Calculated properties

HISS run on stannite-type CdCu2SiTe4, Cd-site Co, 1-in-4 replacement finished: calculated widest gap near the Fermi level = 1.525 eV, calculated gap between filled and empty levels = 1.525 eV, net spin moment of the cell = 3 μB, largest spin moment on one atom = 2.679 μB
AK13 run on Cd6S2SeTe3 (Cm) finished: calculated widest gap near the Fermi level = 1.806 eV, calculated gap between filled and empty levels = 1.806 eV
DD-PBE0 run on Ag3PSe4 (Pmn21), Se-site Si (site 1 of 3), 6.25% Si doping finished: calculated widest gap near the Fermi level = 0.904 eV, calculated gap between filled and empty levels = 0.904 eV
DFT (PBEsol) run on VHfF6 (Fm-3m) finished: calculated widest gap near the Fermi level = 5.529 eV, calculated gap between filled and empty levels = 1.459 eV
DD-r2SCANH run on MoCa3O6 (R-3), O-site P (site 1 of 2), 1-in-24 replacement finished: calculated widest gap near the Fermi level = 2.771 eV, calculated gap between filled and empty levels = 2.771 eV, net spin moment of the cell = 1 μB, largest spin moment on one atom = 0.525 μB
HISS run on gallium monoarsenide (P42/mnm), As-site Bi, 1-in-16 replacement finished: calculated widest gap near the Fermi level = 1.390 eV, calculated gap between filled and empty levels = 1.390 eV [experiment: undoped GaAs (phase not stated): band gap 1.4 eV (cesiated surface)]
CAM-B3LYP run on rutile GeO2 (P42/mnm), Pt substituting for Ge, 1 in 8 finished: calculated widest gap near the Fermi level = 6.822 eV, calculated gap between filled and empty levels = 6.822 eV [experiment: undoped GeO2 (rutile, P42/mnm): optical gap 5.35 eV (direct-allowed transition)]
HSE06 hybrid DFT run on Cd2SSe (P-1) finished: calculated widest gap near the Fermi level = 0.758 eV, calculated gap between filled and empty levels = 0.758 eV
HISS run on V3Ba2O9 (P21), Ba-site Sr (10-fold site), 1-in-4 replacement (remark: doubtful) finished: calculated widest gap near the Fermi level = 4.135 eV
DD-PBE0 run on half-Heusler TiPtGe (F-43m) finished: calculated widest gap near the Fermi level = 1.204 eV, calculated gap between filled and empty levels = 1.204 eV
DFT (PBEsol) run on SnGe3O8 (P2/m), Ga substituting for Sn, 1 in 4 finished: calculated widest gap near the Fermi level = 1.400 eV, calculated gap between filled and empty levels = 0.000 eV
r2SCAN+SOC run on LaKGeSe4 (P21) finished: calculated widest gap near the Fermi level = 2.050 eV, calculated gap between filled and empty levels = 2.050 eV